Computed values

Task: estimate the r2SCAN+SOC result for the (100) surface plane of barium bismuth sulfide Ba4Bi2S [C2/m] (12.3 Å slab).
Answer: EA 1.9 eV

Task: estimate the BLYP result for the (101) surface plane of RhCo intermetallic [I41/amd] (13.0 Å slab).
Answer: vacuum work function 3.9 eV

Q: What does optB88-vdW give for Pb substituting for Ta in 1T-TaS2 [P-3m1] (1 in 18) (remark: doubtful: the cells may differ in a second way, such as a distortion that only some of them made, so their differences needn't come from the stated change)?
A: The average DOS within approximately ±0.4 eV of the Fermi level is 0.430 states/eV per atom.

Q: What does GGA-PBEsol give for Gd substituting for Ti in cubic SrTiO3 [Pm-3m] (7.14% Gd)?
A: The total magnetization of the cell is 6.033 μ_B and the largest atomic spin magnetic moment is 6.659 μ_B.

Q: What does vdW-DF-cx give for the (11-20) surface plane of CoCu2Al3 intermetallic [P3m1] (5.4 Å slab)?
A: The total magnetic moment per atom is 0.2 Bohr magnetons per atom.

Q: What does HSE12s give for a (0001) surface slab of TiGe2 (titanium digermanide) (thickness ~11 Å, Hf replacing the outermost Ti atoms)?
A: The average DOS within approximately ±0.2 eV of the Fermi level is 0.369 states/eV per atom.

Q: What does r²SCAN give for the niobium molybdenum silicide Nb2Mo3Si10 [Fmmm]?
A: The average DOS within approximately ±0.4 eV of the Fermi level is 0.228 states/eV per atom.

Q: What does r²SCAN give for Ba6Cu3Al2Ga19 intermetallic [C2] (middle pair)?
A: The minimum Al–Al separation is 4.384 Å.

Q: What does AM05 give for a Te_Sb center (site 1 of 4) in Al6NAsSb4 [C2] (12.5% Te-doped)?
A: The computed E_gap (HOMO-LUMO) is 0.000 eV.

Q: What does GGA-PBEsol give for a Si_B center (site 6 of 6) in B6As5Sb [Pm] (1 out of 24) (remark: doubtful)?
A: The substitutional energy is 1.6 eV.

Task: estimate the r²SCAN result for a Ga_Al center in RuCu3Al4 intermetallic [P4/mmm] (1 out of 16).
Answer: lattice parameter along the a axis 4.166 Å, length of lattice vector c 5.987 Å, average nearest-neighbor distance at the 8-coordinate dopant site 2.572 Å and change in average atomic volume 0.110 %

Q: What does rev-vdW-DF2 give for L12 Pd3Sn [Pm-3m]?
A: The computed E_gap (HOMO-LUMO) is 0.000 eV.

Task: estimate the PBEsol+DMFT result for the (001) surface plane of Ti2Mo intermetallic [I4/mmm] (4.7 Å slab).
Answer: largest lasting magnetic moment of any d shell in the paramagnetic regime 0.165 μ_B, largest instantaneous d-electron local moment 1.748 μ_B and quasiparticle mass renormalisation 1.175

Task: estimate the TM result for the platinum palladium boride Pt2PdB [Cmcm].
Answer: average DOS within approximately ±0.2 eV of the Fermi level 0.478 states/eV per atom

Q: What does r²SCAN give for a Pb_Mg center in Mg2LaPd intermetallic [Cmcm] (1 out of 12)?
A: The lattice parameter along the a axis is 4.423 Å, the cell length b is 10.41 Å, the length of lattice vector c is 8.297 Å, the average nearest-neighbor distance at the 12-coordinate dopant site is 3.260 Å and the change in average atomic volume is 0.418 %.

Q: What does r2SCAN+SOC give for the (100) surface of Cs2HgClBr3 [Immm] (13.6 Å film)?
A: The EA is 4.0 eV.

Task: estimate the LDA result for RuSn2 intermetallic [I4/mcm].
Answer: average DOS within approximately ±0.4 eV of the Fermi level 0.643 states/eV per atom

Q: What does vdW-DF2 give for a Fe_Cu center in stannite Cu2HgSnTe4 (1 out of 8) (remark: doubtful: the moment doesn't fit the electron count, so bands are partly filled on this k-mesh)?
A: The total magnetization of the cell is 3.176 μ_B and the largest atomic spin magnetic moment is 2.747 μ_B.

Q: What does HSE give for the (100) surface of GaAl4AsSb4 [Imm2] (8.6 Å film)?
A: The surface energy is 0.6 J m-2.

Task: estimate the r²SCAN result for a neutral V_Co center (site 4 of 4) in Hf3Co8Cu intermetallic [R3m] (36 atoms per supercell).
Answer: average DOS within approximately ±0.4 eV of the Fermi level 0.830 states/eV per atom, spin polarization near the Fermi level -44.85 %, total magnetization of the cell 28.56 μ_B and largest atomic spin magnetic moment 1.694 μ_B

Q: What does HSE give for the (010) surface plane of CuBSe2 [Pna21] (7.3 Å slab)?
A: The surface energy is 0.2 J m-2.

Q: What does GGA-PBEsol give for CuAgB2C8N8 [F-43m]?
A: The computed energy band gap is 3.2 eV.

Task: estimate the HSE result for the (010) surface plane of cesium zinc arsenide CsZnAs [C2/m] (4.2 Å slab).
Answer: valence band maximum below the vacuum level 3.4 eV

Task: estimate the r²SCAN result for a Te_Se center (site 1 of 2) in yttrium platinum selenide Y5PtSe4 [Fmmm] (1 out of 12).
Answer: lattice parameter along the a axis 5.762 Å, cell length b 5.769 Å, length of lattice vector c 29.60 Å, average nearest-neighbor distance at the 6-coordinate dopant site 3.022 Å and change in average atomic volume 1.556 %

Q: What does r²SCAN give for the (11-20) surface plane of Ta2V2CN3 [P3m1] (4.7 Å slab)?
A: The surface energy is 1.5 J m-2.

Task: estimate the HSE result for a neutral V_As center (site 2 of 2) in ordered In0.5Ga0.5As [C222] (24 atoms per supercell).
Answer: computed largest energy gap near the Fermi level 1.009 eV and computed E_gap (HOMO-LUMO) 0.000 eV
Experiment gives In0.5Ga0.5As (alloy, F-43m) a band gap of 0.72 eV (polycrystal, 300 K, direct, n = 5e16 to 2.5e18 cm-3, photoconductivity).

Q: What does HSE give for a Pd_Ni center (next to 8 Al, 4 Ir, 1 Ni and 1 Pt) in IrPtNi2Al4 intermetallic [Cm] (1 out of 8)?
A: The average DOS within approximately ±0.4 eV of the Fermi level is 0.302 states/eV per atom.

Task: estimate the LDA result for the (10-10) surface plane of Hf6PdGa2 intermetallic [P-62m] (6.7 Å slab).
Answer: vacuum work function 3.8 eV

Q: What does HSE12s give for the (11-20) surface of BaTiH4 [R-3m] (5.2 Å film) (remark: doubtful: it includes the strain energy of another functional's geometry)?
A: The surface energy is -0.1 J m-2.

Q: What does r²SCAN give for Sb substituting for Se (site 2 of 3) in Ba6SSe5 [C2/m] (1 in 20)?
A: The total magnetization of the cell is 1 μ_B.

Q: What does r²SCAN give for the (110) surface plane of Ru2Ir3Zn intermetallic [P4/mmm] (11.5 Å slab)?
A: The average DOS within approximately ±0.2 eV of the Fermi level is 0.941 states/eV per atom.

Task: estimate the r²SCAN result for Hf5Ga2Sb [Fmmm].
Answer: average DOS within approximately ±0.4 eV of the Fermi level 0.917 states/eV per atom